Simulation summary

formula & space group & system & functional & remark & result \\
\hline
AbbA CbA structure of the antiparallel (AP) bilayer with HfSe2 above GaSe & - & stacking order: bottom → top, anions: uppercase, in-plane lattices: strained to match & HSE06 on r2SCAN+rVV10 geometries & not checked against measurements & computed band gap 1.3 eV \\
Al2Ti & Cmmm, no. 65 & 0.2 atomic percent excess titanium, in the setting with a shorter than b & PBEsol + dilute-defect thermodynamics & the same calculation in r2SCAN missed its lab check on diffusion in compounds; may not be converged with the cell's size & effective activation energy at 300 °C of diffusion by the Al antisite-vacancy pair, formation plus migration (along b) 6.76 eV \\
a-InGaZnO4 obtained at a quenching rate of 270 K ps⁻¹ & - & Zn atom (bonded to 4 O; 3.94 Å from the defect) at an O vacancy (charge +2; the missing O was bonded to 1 In, 1 Ga and 2 Zn; nearest metals In at 2.2 Å, Ga at 2.4 Å, Zn at 2.4 Å, Zn at 2.5 Å and In at 3.6 Å) & r2SCAN & not checked against measurements; a learned potential made the glass; without the cell's charged background, about 0.2 eV higher per unit of positive charge; with the core hole its sign may differ & initial-state Zn 1s binding-energy shift (relative to its element's mean in the defect-free film) 0.27 eV; initial-state Zn 1s binding-energy shift (relative to the same atom without the defect) 0.10 eV \\
Σ5 (210)[001] symmetric tilt grain boundary in bcc Nb & - & - & PBEsol + Landauer transport & the same calculation in r2SCAN missed its lab check & specific resistance 0.502 fΩ m²; mean electron reflection probability 49.1 %; Landauer conductance per area 0.9771 ×10¹⁵ S/m² \\
wurtzite AlN & P63mc & As on N's site & HSE06 & a further charge may be stable; a charge may not be stable & highest stable charge 6 e \\
amorphous indium gallium zinc oxide with an atomic ratio of In:Ga:Zn = 1:1:2 & - & O atom (bonded to 2 Ga and 1 Zn at 1.84 to 2.15 Å), undefected host, quenched structure no. 3 & LAK on r2SCAN geometries & such values missed their lab check; a learned potential made the glass & quadrupole coupling C_Q of ¹⁷O 4.53 MHz \\
α-cristobalite SiO2(101) with 4.9 single silanols per nm² & - & etch step (*CH2)(*O)2SiF + HF(g) + NH3(g) → (*CH2)(*O)SiF2 + *OH + NH3(g) (HF breaking the Si-O back bond, with NH3 as the proton's relay; CH2 in place of one of the site's O neighbours), 1.63 nm² cell & RPBE//r2SCAN+rVV10 & not checked against measurements & reaction energy (from the separated reactants to the separated products) 0.57 eV; reaction energy (from the separated reactants to the separated products, at the best site found) -0.04 eV; reaction energy (from the separated reactants to the adsorbed products, before desorption) 0.41 eV \\
star-C4 adsorbed on Si-terminated tetragonal MoSi2(112) & - & star-C4: three bare carbon atoms around a fourth & optB88-vdW//rev-vdW-DF2 & the same calculation in rev-vdW-DF2 missed its lab check; the surface itself rearranges & formation energy (against CH4(g) and H2(g)) 7.64 eV \\